Calculated properties

Q: What does hybrid DFT (HSE06) give for scandium orthoniobate (No. 12) (+0.8% (001) biaxial strain)?
A: The lowest zone-centre optic mode frequency (negative when imaginary) is 69.13 1/cm.

Q: What does DFT (PBEsol) give for TlHgInCl6 (P312)?
A: The heat of formation is -0.97 eV per atom.